* Ba$_{2}$ScAuO$_{6}$ (Fm$\bar{3}$m, cubic): MACE-MPA-0 (machine-learned potential) formation energy -2.2 eV/atom
* ZnPbO$_{3}$ (R32, rhombohedral): DFT (PBEsol) formation energy -1.1 eV/atom
* YAg$_{4}$Zn$_{2}$ (I4/mmm, tetragonal): GAM formation energy 0.0 eV/atom
* NbTi$_{3}$N$_{4}$ (Pmmm, orthorhombic): r2SCAN meta-GGA formation energy -1.7 eV/atom
* BSe (P63/mmc): HSE06 hybrid DFT (remark: doubtful: it includes the strain energy of another functional's geometry) formation energy 1.1 eV/atom
* TiSiC$_{2}$ (P3m1, trigonal): DFT (PBEsol) formation energy -0.1 eV/atom
* In$_{3}$BP$_{4}$ (Amm2, orthorhombic): PET-MAD-S 1.6 (machine-learned potential) formation energy -0.1 eV/atom
* SrScGa (P4/nmm, tetragonal): DFT (PBEsol) formation energy -0.4 eV/atom
* GaGeSi$_{6}$ (R3, rhombohedral): r2SCAN meta-GGA formation energy 0.2 eV/atom
* ordered Rb$_{0.5}$Na$_{0.5}$MgBi (P4mm, tetragonal): r2SCAN meta-GGA formation energy -0.6 eV/atom
* TaNbPt4Al6 (I4/mmm): DFT (PBEsol) formation energy -0.7 eV/atom
* HfTiCSb (P$\bar{6}$m2, hexagonal): DFT (PBEsol) formation energy -0.8 eV/atom
* CaAlIn$_{5}$ (P4/mmm, tetragonal): DFT (PBEsol) formation energy -0.2 eV/atom
* Rb$_{2}$Na$_{2}$ZrS$_{3}$Se (P1, triclinic): SG4 (remark: doubtful: it includes the strain energy of another functional's geometry) formation energy -1.2 eV/atom
* ordered Zn$_{0.25}$Cd$_{0.25}$Hg$_{0.5}$Se$_{0.25}$Te$_{0.75}$ (Pmm2, orthorhombic): rev-vdW-DF2 formation energy -0.2 eV/atom
* Hf2P2TeSe (Imm2): DFT (PBEsol) formation energy -1.0 eV/atom
* ordered Rb$_{0.5}$Li$_{0.5}$CuBr$_{2}$ (I222, orthorhombic): MS2 (remark: doubtful: it includes the strain energy of another functional's geometry) formation energy -1.0 eV/atom
* LuIrF6 (R-3): HSE06 hybrid DFT formation energy -2.9 eV/atom
* CaIn$_{4}$BiSb (Cm, monoclinic): DFT (PBEsol) formation energy -0.2 eV/atom
* CaYIr$_{4}$ (F$\bar{4}$3m, cubic): DFT-LDA (remark: doubtful: it includes the strain energy of another functional's geometry) formation energy -0.6 eV/atom
* NaCu$_{2}$VSe$_{4}$ (P$\bar{4}$2m, tetragonal): TM formation energy -0.5 eV/atom
* CuRh$_{3}$ (I4/mmm, tetragonal): DFT-LDA formation energy 0.1 eV/atom
* Nb4CN3 (Pm): r²SCAN+SOC formation energy -0.9 eV/atom
* Pt$_{6}$Ag$_{2}$B (Fm$\bar{3}$m, cubic): HSE06 hybrid DFT (remark: doubtful: it includes the strain energy of another functional's geometry) formation energy -0.2 eV/atom